| Formula | Case | Theory | Remark | Energy of the initial state relative to the neutral passivated site alone and a hole at the valence edge of 4H-SiC [eV] | Energy of the transition state relative to the neutral passivated site alone and a hole at the valence edge of 4H-SiC [eV] |
|---|---|---|---|---|---|
| C dangling bond back-bonded to three Si atoms near the Al2O3/4H-SiC(0001) interface | 1.0 Å into the 4H-SiC from interface 2, the C face, (000-1), of 4H-SiC against Al2O3, total charge +1, reaction: C-H → bare C + H in a nearby bond | HSE06 hybrid DFT | one path at one site in one model; this method missed its lab check | -0.09 | 2.73 |